First-principles data

LDA gives neutral Ti_Ga in hexagonal Ga₃Ti₂Hf₃ (P6₃/mcm) (32 atoms per supercell) (remark: doubtful: the average over energy may be far from the value at the Fermi level itself, and can even change the other way) an electronic density of states near the Fermi level (within about 0.4 eV) of 0.922 states/eV per atom.